1. AlGaPt2Sr2 [Ibam], (110) surface plane, 11.4 Å thick film: BEEF-vdW DOS near E_F (about ±0.2 eV) 0.604 states/eV per atom
2. Pd2ZrLaSb2 [P-3m1], (10-10) surface plane, 7.9 Å thick film: r²SCAN+SOC DOS near E_F (about ±0.2 eV) 0.560 states/eV per atom
3. Ag4ScY [P4/mmm], (101) surface plane, 10.0 Å thick film: PBEsol DOS near E_F (about ±0.2 eV) 0.536 states/eV per atom
4. InIr2U2 [P4/mbm]: PBEsol+SOC DOS near E_F (about ±0.2 eV) 2.076 states/eV per atom, maximum local spin moment 0.419 μB, largest orbital moment magnitude on any atom 0.717 μB
5. ZrHf2N2 [R3m]: PBEsol DOS near E_F (about ±0.2 eV) 0.687 states/eV per atom, Voigt–Reuss–Hill shear modulus 42.57 GPa, polycrystalline Young's modulus (Hill) 119.3 GPa, C11 353.1 GPa, C12 96.65 GPa, C13 135.2 GPa
6. Mo6Nb2Ti [P-1], (001) surface plane, 15.1 Å thick film: r2SCAN DOS near E_F (about ±0.2 eV) 0.762 states/eV per atom
7. Pd2V [Immm], (100) surface plane, 6.7 Å thick film: r2SCAN (remark: doubtful) DOS near E_F (about ±0.2 eV) 0.816 states/eV per atom, spin polarization P close to the Fermi level 21.82 %, maximum local spin moment 1.773 μB
8. BiZrHf [I4mm], (110) surface plane, 10.6 Å thick film: HSE06 DOS near E_F (about ±0.2 eV) 0.750 states/eV per atom